Computed values

HSE06 ΔSCF on r²SCAN+rVV10 geometries gives an F atom (bonded to Zr of the surface) of reacted ClF3 (split into ClF (on O and Zr) and 2 × F (on Zr)) on clean monoclinic ZrO2(-111) slab (surface coverage 0.75 nm⁻²) (remark: not checked against measurements; other products may be lower) a ΔBE F 1s vs. gaseous ClF3 reference averaged over 3 F atoms bonded to Cl of -4.45 eV. HSE06 ΔSCF on r²SCAN+rVV10 geometries predicts that an F atom (in F4Ta; bonded to Ta, and to Hf of the surface; F-Ta 2.00 Å, F-surface Hf 2.20 Å) of reacted TaF5 (split into F4Ta (on Hf and O) and F (on Hf)) on clean monoclinic HfO2(-111) slab (surface coverage 0.76 nm⁻²) (remark: not checked against measurements; other products may be lower) has a ΔBE F 1s vs. gaseous TaF5 reference averaged over 5 F atoms bonded to Ta of -2.41 eV. r²SCAN ΔSCF on r²SCAN+rVV10 geometries gives an F atom (bonded to 2 La of the surface) of reacted F2 (split into 2 × F (on La)) on clean hexagonal La2O3(0001) (surface coverage 0.83 nm⁻²) (remark: not checked against measurements; other products may be lower; a little less sure, as it converged slowly) a F 1s core-electron binding energy shift (ΔCEBE) relative to F bound to F in an isolated F2 molecule of -8.49 eV and a core-hole relaxation part of ΔEB(F 1s) w.r.t. F bound to a neighbouring F in gas-phase F2 of -3.05 eV.